DFT results

r2SCAN+rVV10 run on perovskite CaTiO3 with 2 interstitial H and 1 Ca vacancy in 8 formula units, lowest arrangement found, stress-free, space group P1 (remark: not checked against measurements) finished: O character of the VBM = 0.95, proportion of the conduction band edge derived from titanium states = 0.94
r2SCAN+rVV10 run on anatase-type TiO₂ with 1 Mg on the Ti sublattice and 1 Mg in interstitial positions per 16 formula units, most stable arrangement identified, cell fully relaxed at 0 GPa (remark: this method missed its lab check; the rutile cell can't hold a distortion that may lower it; these methods wrongly put other TiO2 phases below rutile) finished: energy difference ΔE relative to the rutile structure = 6.9 meV per formula unit
transition-state theory on rev-vdW-DF2//r2SCAN+rVV10 run on hydroxylated m-ZrO₂(-111) slab carrying 4.5 bridging OH per nm², reaction O-H* + HfI4 → O-HfI3* + HI, surface cell area 1.33 nm², p = 10 Pa (remark: not checked against measurements; other bonds change too) finished: kB T² d ln k_des/dT for the gaseous product at 250 °C = 0.44 eV, log10[k_des(product) (s⁻¹)] at 250 °C = 11.0
PBE0-D3(BJ)//ωB97X-D3(BJ) run on gas-phase dissociation Ti(NH2)2(NMe2) → Ti(NH2)(NMe2) + NH2 (remark: not checked against measurements; a structure keeps a stray imaginary mode) finished: D_0 = 3.99 eV
r2SCAN+rVV10 run on amorphous Si₃N₄ surface with 4.3 NH₂ nm⁻² and 4.3 NH nm⁻², reaction N-H* + Ru(tmm)(CO)3 → N-Ru(CO)3(tmm·H)* (Ru(tmm)(CO)3 = tricarbonyl(trimethylenemethane)ruthenium) at a full inhibitor layer of dichlorodimethylsilane (bound by SiMe2Cl2 + H* → SiC2H6Cl* + HCl; 2.6 per nm²), less one molecule per cell,, 1.16 nm² supercell (remark: not checked against measurements; from a constrained structure, not a true saddle; its edge-sharing tetrahedra may be unusually reactive; one patch of a glass that a learned potential made; the slab has a lower form; the true top may be higher) finished: transition-state energy relative to the separated reactants = 0.60 eV, reaction barrier from the adsorbed state = 1.19 eV, transition-state energy difference between the inhibited and uninhibited surfaces (inhibited − uninhibited, each at its best site) = 0.22 eV
r2SCAN run on manganese substituting for aluminum at the Σ3 (112)[1-10] symmetric tilt grain boundary in L1_2 Al₃Sc, replacing aluminum 2.8 Å from the grain-boundary plane, one solute atom for every 1.64 nm² (remark: not checked against measurements) finished: E_seg vs. substitutional solute in bulk Al₃Sc (E_seg < 0: segregation favored) = -0.06 eV
r2SCAN+rVV10 run on Ag adatom on Ag(111), unreacted adsorbed state (remark: this method missed its lab check) finished: adatom adsorption energy vs. free atom, sign chosen so that positive means bound = 2.40 eV
r2SCAN+rVV10 run on amorphous Ta₂O₅ surface with an OH density of 4.7 nm⁻², reaction [C4H12NSi]* + Ru(tmm)(CO)3 → [C4H12NSi]Ru(tmm)(CO)2* + CO (Ru(tmm)(CO)3 = tricarbonyl(trimethylenemethane)ruthenium) at a full inhibitor layer of bis(dimethylamino)dimethylsilane (bound by SiMe2(NMe2)2 + H* → SiC4H12N* + C2H7N; 3.1 per nm²), less one molecule per cell,, 1.27 nm² supercell (remark: not checked against measurements; one patch of a glass that a learned potential made; the slab has a lower form) finished: final-state energy with products adsorbed, relative to reactants at infinite separation = 0.75 eV, energy of the separated products relative to the separated reactants = 0.76 eV
r2SCAN+rVV10 run on rearranged surface-fluorinated m-HfO₂(-111) slab bearing F, with a further 2 F substituted for each of 2.3 O atoms per nm², 1.31 nm² surface cell (remark: a rebuilt layer, which a real surface needn't reach) finished: ΔV_vac relative to the unmodified surface, referenced to the bulk-like potential in the slab interior = -0.87 eV
PBEsol on r2SCAN+rVV10 geometries run on free-standing rock-salt (Fm-3m) MgO(210) slab with 9 cation layers, before adsorption (remark: not checked against measurements) finished: E_surf (mean of both faces) = 1.75 J/m², energy relative to the bulk rock salt (Fm-3m) phase = 474.6 meV per cation, size of the vacuum-level shift from one face to the other = 0.00 eV
LAK on r2SCAN geometries run on InGaZnO₄ quenched into the amorphous state at 270 K ps⁻¹, Ga atom (bonded to 5 O; to 4 O without the defect; 3.69 Å from the defect) at an O vacancy holding two H (charge 0; as two H on metals; the missing O was bonded to 1 In, 1 Ga and 2 Zn; nearest metals Ga at 1.9 Å, Zn at 2.1 Å, Zn at 3.1 Å, In at 3.3 Å and In at 3.4 Å) (remark: such values missed their lab check; a learned potential made the glass; includes a lasting rearrangement of the glass) finished: ⁷¹Ga C_Q = 11.4 MHz
RPBE ΔSCF on r2SCAN+rVV10 geometries run on pristine Mo(110), N atom (bonded to 2 C and Sn; one of 2 alike) of intact adsorbed Sn(NMe2)4, 0.89 nm⁻² coverage (remark: its lab check passed, but had no case like this; at best metastable, as a reacted form is lower) finished: EB(N 1s) (EF = 0, calibrated to one experimental line) = 397.64 eV
CCSD(T)//ωB97X-D3(BJ) run on gas-phase formation of Al(CH₃)Cl₂ and CH₄ from Al(CH₃)₂Cl and HCl by protonolysis (remark: the same calculation in ωB97M-V missed its lab check on activation energies) finished: activation enthalpy at 298 K relative to the separated reactants on the singlet surface = 11.6 kJ/mol
r2SCAN ΔSCF on r2SCAN+rVV10 geometries run on pristine RuAl(110), surface Ru atom (bonded to 6 Al and 4 Ru, and to Cl and W of the adsorbate; 0.2 Å above the adsorbate-free surface's top heavy atom; one of 2 alike) beside intact adsorbed WOCl4, 1.00 nm⁻² coverage (remark: its lab check passed, but had no case like this; at best metastable, as a reacted form is lower) finished: ruthenium 3d5/2 core-electron binding energy shift (ΔCEBE) from the same level in the substrate = 0.27 eV, initial-state Ru 3d5/2 chemical shift referenced to the substrate signal = 0.37 eV, Ru 3d5/2 XPS shift due to final-state effects, measured from the substrate's own peak = -0.10 eV
LDA on PBEsol geometries run on amorphous-phase Mo₅₄Si₃₆O₁₀, structure obtained by quenching the liquid (remark: a learned potential made the glass) finished: density of states at the Fermi level = 0.57 states/(eV atom)
PBEsol at r2SCAN's lattice run on disilicon dinitride oxide in #36, v_N-Hᵢ associate, charge -2, C1 symmetry, local vibrational mode: the only one, mainly a stretch of Si-H finished: harmonic vibrational frequency = 1721 cm^-1